Computed values

* Ge3Mo2Si3Tc (P212121, No. 19): r2SCAN meta-GGA volume 14.7 Å³ per atom
* Mn-Be compound MnBe (Pm-3m, No. 221): r2SCAN meta-GGA density 5.24 g/cm³, energy above competing phases 40 meV/atom, cohesive energy 3.65 eV/atom, states at Fermi level 0.31 per eV per atom
* NiGa2O4 (Imma), (211) surface: r2SCAN meta-GGA (remark: may be polar) surface energy 1.67 J/m²
* CdGe3Li6S4Se4Te2 (Pc, No. 7): r2SCAN meta-GGA formation energy -0.91 eV per atom
* calcium magnesium cadmium telluride CaMgCd2Te4 (I-4, No. 82): r2SCAN meta-GGA bulk modulus 35 GPa
* ScAlB2O6 (C2/c): r2SCAN meta-GGA formation energy -3.11 eV per atom
* thallium silver titanium telluride Tl2Ag2TiTe4 (P42/mcm, No. 132): r2SCAN meta-GGA net magnetic moment 0.00 μB per atom
* AgBiTe2 (silver bismuth ditelluride) (R-3m, No. 166): r2SCAN+rVV10 shear modulus 21 GPa, Young's modulus 57 GPa
* Al4F30In4NiZn (1-10) (P-1, No. 2): r2SCAN+rVV10 (remark: a learned potential puts a cut that couldn't be used 0.16 J/m² lower) semilocal ionisation energy 10.41 eV, semilocal electron affinity 8.54 eV
* C3In2N6 (P6322, No. 182): r2SCAN meta-GGA volume 14.0 Å³ per atom
* BeSiN2 (P41212), interstitial Ne: the study of a defect (r2SCAN, against HSE06's band edges) defect's formation energy in mid-gap, under the growth that favours it 5.21 eV, interstitial's formation energy in mid-gap, from its element 5.21 eV
* ordered Sr0.8Ca0.2O (C2/m, No. 12): HSE06 hybrid DFT theoretical band gap 4.86 eV
* AcP (actinium phosphide) (R-3m, No. 166): HSE06 hybrid DFT theoretical band gap 0.65 eV
* Sr-Co-Ga compound SrCo2Ga5 (Immm, No. 71): r2SCAN meta-GGA bulk modulus 64 GPa
* AsCo4Ge3 (Pm, No. 6), spin-restricted: r2SCAN meta-GGA formation energy -0.11 eV per atom
* platinum silver boride Pt7Ag5B2 (P31m, No. 157): r2SCAN meta-GGA formation energy -0.15 eV per atom